Computed values

aqueous equilibrium [Sb(OH)4]⁻ + C6H6O2 ⇌ [Sb(C6H4O2)(OH)2]⁻ + 2 H2O, ligand, in any protonation state: catecholate / ωB97M-V/C-PCM//B3LYP-D4 with no outer waters (remark: not checked against measurements, and ωB97M-V/SMD's mean absolute error on binding constants is 8.1 log units) / log Keq at 25 °C 10.2
osmium (space group P63/mmc) / DFT-r2SCAN (remark: not checked against measurements) / area-normalised bulk conductance in the ballistic limit ([10-10] direction, 300 K) 1.12 ×10¹⁵ S/m²
an isolated pair of neutral Xe atoms, lowest electronic state found, classical scattering by the repulsive part of the potential, by centre-of-mass energy / scalar-relativistic ωB97M-V (remark: the same calculation in r2SCAN missed its lab check on noble gases' repulsion below 80 eV) / diffusion cross section at 100 eV 7.09 Å² / diffusion cross section at 300 eV 4.16 Å² / diffusion cross section at 1000 eV 2.22 Å² / diffusion cross section at 3000 eV 1.16 Å²
Ru2Al3 (space group I4/mmm), Ru vacancy defect (Vac_{Ru}) / RPBE + dilute-defect thermodynamics (remark: the same calculation in r2SCAN missed its lab check on diffusion in compounds; uses lower magnetic states in which it wasn't relaxed) / effective defect formation energy E_f,eff from the local Arrhenius slope of concentration at 300 °C, stoichiometric compound 1.87 eV / effective defect formation energy E_f,eff from the local Arrhenius slope of concentration at 300 °C, off-stoichiometric with 0.2 at.% excess Al 0.81 eV / effective defect formation energy E_f,eff from the local Arrhenius slope of concentration at 300 °C, off-stoichiometric with 0.2 at.% excess Ru 2.94 eV
tungsten (space group Im-3m), under [111] uniaxial compressive stress / DFT-PBEsol / true compressive stress at 0.8% compression 3.19 GPa / true compressive stress at 2% compression 8.46 GPa / true compressive stress at 4% compression 19.0 GPa / true compressive stress at 6% compression 31.8 GPa / true compressive stress at 8% compression 47.0 GPa / true compressive stress at 10% compression 65.0 GPa
zirconia (space group Pca21), substitutional Y impurity at the Zr site (Y_{Zr}) / DFT-r2SCAN / shortest Y–O bond length, q = 0 2.16 Å / off-center distance of the Y dopant, charge state 0 0.04 Å
intact O2 molecule in the interstitial space of amorphous In–Ga–Zn oxide (In/Ga/Zn = 3/1/1), charge -1, as a superoxide ion, with O bonded to In at 2.31 Å, In at 2.60 Å, and O bonded to In at 2.28 Å / DFT-r2SCAN (remark: a learned potential made the glass) / d_O–O 1.323 Å / highest local vibrational mode frequency of the defect (harmonic, frozen host) 1180 cm^-1 / Bader charge averaged over those O atoms -0.40 e
substitutional F at the O site in amorphous InGaZnO4 quenched at 270 K/ps, on the oxygen site formerly bound to gallium at 1.88 and 2.22 Å and to indium at 2.18 and 2.30 Å / HISS (remark: a learned potential made the glass; not checked against measurements; one site in one model; may include the glass's own relaxation; includes a lasting rearrangement of the glass) / (+1/-1) CTL below the CBM -0.15 eV
dehydrated amorphous SiO2 with strained, exposed Si sites and 1.4 free OH/nm², O atom (bonded to C and Al, and to Si of the surface) of intact adsorbed AlMe2(OiPr), θ = 0.69 nm⁻² / HSE06 ΔSCF on r2SCAN+rVV10 geometries (remark: its lab check passed, but had no case like this; one small patch, and a learned potential made the glass; the surface is metastable, as it has a lower form; at best metastable, as a reacted form is lower) / binding energy Eb of the oxygen 1s level with respect to the vacuum level of the surface without adsorbates (calibrated to one measured line) 538.85 eV / O 1s relative binding energy (substrate line set to zero) 0.69 eV
IrO2 (space group P42/mnm) / r2SCAN + Boltzmann transport (remark: this method missed its lab check) / electron mean free path λ along a at 295 K, from the ρλ product and the phonon-limited resistivity 14.8 nm / EMFP at 295 K, ∥ c (ρλ product / phonon-limited resistivity) 13.3 nm / current-weighted electron mean free path along the a axis at 295 K 17.0 nm / c-axis electron mean free path at 295 K (current-weighted average) 13.9 nm
ionizing electron–RhCl(CO) collision producing RhCl + CO⁺ + 2e in the gas phase / ωB97M-V//ωB97X-D3(BJ) (remark: not checked against measurements; a ground state's spin is unsure) / thermodynamic threshold energy at 0 K 15.92 eV
bond-breaking step that turns adsorbed CH3CH2CHC into adsorbed CH3CHCHC plus hydrogen adatom on Al/Sc-terminated Al3Sc(111) / r2SCAN+rVV10//rev-vdW-DF2 (remark: the same calculation in rev-vdW-DF2 missed its lab check) / activation energy from the adsorbed reactant 0.67 eV
a-InGaZnO (In:Ga:Zn = 2:2:1), O atom (bonded to 1 In, 1 Ga and 1 Zn; to 1 In and 2 Ga without the defect; 3.33 Å from the defect) at interstitial H (charge -1; as a hydroxyl; nearest metals Zn at 2.5 Å, In at 2.7 Å, Zn at 2.7 Å, In at 3.0 Å and Ga at 3.1 Å) / DFT-r2SCAN (remark: not checked against measurements; a learned potential made the glass; metals trap two of the electrons, and in HSE06 such forms are almost never as stable as charge +1; without the cell's charged background, about 0.2 eV higher per unit of positive charge; with the core hole its sign may differ) / O 1s BE shift (initial state only) vs. mean O BE of the defect-free film -0.41 eV / initial-state chemical shift of the O 1s XPS binding energy from the same atom's defect-free value -0.49 eV
calcium–rhodium neutral-atom pair in isolation, lowest state found, E(AB) − E(A) − E(B) / scalar-relativistic Hartree-Fock (remark: not checked against measurements) / interatomic potential energy U(r) at r = 1.2 Å 45.95 eV / interatomic potential energy U(r) at r = 1.3 Å 29.24 eV / interatomic potential energy U(r) at r = 1.4 Å 18.61 eV / interatomic potential energy U(r) at r = 1.5 Å 12.00 eV / interatomic potential energy U(r) at r = 1.6 Å 7.990 eV / interatomic potential energy U(r) at r = 1.8 Å 4.082 eV
bare CoSi2(111), ending in a Si-Co-Si trilayer, surface Si atom (bonded to 3 Co and 2 Si, and to O of the adsorbate; level with the adsorbate-free surface's top heavy atom) beside reacted EtCOOH (split into C3H5O (on Co and Si) and OH (on Si)), coverage 0.91 per nm² / r2SCAN+rVV10 (remark: other products may be lower) / length of the shortest silicon–cobalt bond 2.26 Å / longest Si–Co bond 2.32 Å / shortest Si-Si bond distance 2.57 Å / longest Si–Si bond length 2.59 Å / d(Si–O_ads) 1.66 Å
amorphous In2O3, H atom (neighbours In at 1.76 Å (which has 4 O); nearest O at 2.83 and 2.96 Å) at an O vacancy holding one H (charge -1; as H on metal; the missing O was bonded to 3 In; nearest metals In at 2.1 Å, In at 2.4 Å, In at 2.5 Å, In at 3.2 Å and In at 3.6 Å) / HSE06 on r2SCAN geometries (remark: such values missed their lab check, which had only other elements; a learned potential made the glass; it may ionize in a larger cell; metals trap two of the electrons, and in HSE06 such forms are almost never as stable as charge +1; includes a lasting rearrangement of the glass) / ²H quadrupole coupling C_Q (eQV_zz/h) 0.058 MHz / EFG asymmetry parameter η 0.06
Ruddlesden-Popper Sr4Ti3O10, (001) film clamped to the lattice of SrRuO3, space group Cmc21, the ideal Ruddlesden-Popper cell's axes a ≤ b / DFT-PBEsol (remark: not checked against measurements; its symmetry isn't settled) / a-axis lattice constant 3.900 Å / cell length b 3.900 Å / lattice constant c 27.950 Å / formula-unit volume 212.56 Å^3 / avg. ∠M–X–M (X = anion linking MX₆ octahedra) 176.8 deg
N* on Al-terminated RuAl(100) (* = surface-bound atom) / rev-vdW-DF2 (remark: this method missed its lab check) / formation energy ΔEf with respect to gaseous NH3 and H2 0.23 eV
oxygen vacancy in amorphous In–Ga–Zn–O (In:Ga:Zn = 5:1:6), 27 potential electron traps sampled, Fermi level at the conduction band bottom / DFT-HSE06 (remark: a learned potential made the glass; not checked against measurements) / sites stable in the +2 charge state, as a share of all sites 78 % / sites stable in the 0 charge state, as a share of all sites 22 %
the aqueous cleavage of the Si-C bond of SiF3-CH3 (a cluster model of a low-k organosilicate) by water, 4 further explicit waters, in pure water, associative path / r2SCAN-D4/SMD//B3LYP-D4 (remark: this method missed its lab check) / Gibbs free energy of the reactant complex relative to the separated reactants at 25 °C 25.4 kJ/mol / ΔG of TS1 for Si-O bond formation at 25 °C with respect to the separate reactants 38.9 kJ/mol / free-energy difference at 25 °C (first intermediate, an adduct, minus separated reactants) 29.1 kJ/mol / Gibbs free energy of the second transition state (H transfer) relative to the separated reactants at 25 °C 28.0 kJ/mol / Gibbs free energy change from the separated reactants to the second intermediate, an adduct, at 25 °C 26.2 kJ/mol / Gibbs energy of the third transition state relative to the separated reactants (Si-C breaks and H transfer, 25 °C) 131.9 kJ/mol
bare Ru(0001), reaction AlEt3 → AlEt2* + Et* (AlEt3 = triethylaluminium) at a full inhibitor layer of aniline (bound by aniline → C6H6N* + ½ H2; 1.9 per nm²), less one molecule per cell,, 1.57 nm² cell / optB88-vdW//r2SCAN+rVV10 (remark: not checked against measurements; an unconfirmed saddle) / saddle-point energy relative to the isolated reactants -2.28 eV
the reaction CF3* → CF2* + F* on Ir(111) / RPBE//rev-vdW-DF2 (remark: not checked against measurements) / reaction energy for separately adsorbed reactants and products 0.22 eV
Hf(NH3)F4(ads) on HfN(100) with Hf/N termination / optB88-vdW//rev-vdW-DF2 (remark: the same calculation in rev-vdW-DF2 missed its lab check; the program warned about an electronic state) / ΔE_form (ref. Hf(s), HF(g), NH3(g), H2(g)) -11.38 eV
carbon–bromine neutral-atom pair in isolation, unrestricted formalism, lowest electronic state obtained / scalar-relativistic r2SCAN / net number of unpaired electrons at 0.125 Å 3 / net number of unpaired electrons at 0.15 Å 3 / net number of unpaired electrons at 0.2 Å 3 / net number of unpaired electrons at 0.25 Å 3 / net number of unpaired electrons at 0.3 Å 3 / net number of unpaired electrons at 0.35 Å 3